Calculations on Mg3BN3 (magnesium boron nitride) [P4/mmm, No. 123] with DFT (LDA) yield a computed energy gap of 0.3 eV.
Calculations on KInO2 [P-3m1] with DFT-r2SCAN (remark: without LO-TO splitting) yield a maximum zone-center phonon frequency (no LO-TO splitting) of 486 cm^-1.
With DFT-r2SCAN, we obtain for Nb2Ge3 [I4/mmm] a cell volume per atom of 16 Å3/atom.
With HISS, we obtain for CPbSi4 [Imm2, No. 44] (uniaxially strained by -1.2% along [010]) a computed energy gap of 0.0 eV.
Calculations on Ag2Ti [P4/nmm, No. 129] with OFR2 yield a cell volume per atom of 17 Å3/atom.
With DFT-HSE06, we obtain for Ba2MgO3 [P-3m1, No. 164] a computed energy gap of 3.5 eV.
Calculations on Al2GaN6Sc3 [P3m1, No. 156] with DFT-HSE06 yield a computed Eg (direct) of 3.965 eV.
Calculations on Nb3O12Ta3Zr2 [P1, No. 1] with r2SCAN+D3(BJ)-ATM yield a hole conductivity effective mass (directional harmonic mean) of 2.600 m_0.
Calculations on As4Ga4InP [R3m, No. 160] ((0001) in-plane biaxial strain of -0.75%) with DFT-HSE06 yield a computed Eg (direct) of 0.937 eV, an energy relative to the unstrained structure of 1.340 meV/atom and a mean in-plane stress (negative in compression) of -1.236 GPa.
With PET-OMat-S (machine-learned potential), we obtain for AlFe4Sn2V [R-3m, No. 166] (remark: without LO-TO splitting) a maximum zone-center phonon frequency (no LO-TO splitting) of 288 cm^-1.
With DFT (LDA), we obtain for Al5AsGaN5 [R3, No. 146] a computed Eg (direct) of 1.839 eV.
With DFT-HSE06, we obtain for Cl6MgTlY [P312, No. 149] a cell volume per atom of 31 Å3/atom.
Calculations on MoSiB4 [Immm] with DFT-r2SCAN yield a density of states within about 0.2 eV of the Fermi energy of 0.249 states/eV per atom, a direction-averaged Drude plasma frequency of 6.256 eV and a direction-averaged resistivity scaling figure of merit (ρ0λ) of 10.06 10⁻¹⁶ Ω m².
With DFT-r2SCAN, we obtain for SiSnSrZn2 [I4mm, No. 107] a density of states within about 0.2 eV of the Fermi energy of 0.194 states/eV per atom, a direction-averaged Drude plasma frequency of 4.013 eV, a basal-plane Drude plasma energy ħω_p of 4.473 eV, an intraband plasma frequency ωp (E ∥ c) of 2.884 eV, a direction-averaged resistivity scaling figure of merit (ρ0λ) of 27.55 10⁻¹⁶ Ω m² and a ρλ figure of merit for basal-plane transport of 22.98 10⁻¹⁶ Ω m².
With r2SCAN+SOC, we obtain for HfN4RuZr2 [P-6m2, No. 187] a formation energy per atom of -1.1 eV/atom.
With SCAN+rVV10, we obtain for YCrO3 (yttrium chromite) [R-3c, No. 167] (cell parameters taken from LaCrO3) a computed energy gap of 2.4 eV.